DFT results

CsErTe2 (R-3m, No. 166) / DFT (PBEsol) (remark: not the ground state) / volume 38 Å³/atom
Li2HfZnIn2 (I4mm) / OFR2 / energy of formation -0.2 eV/atom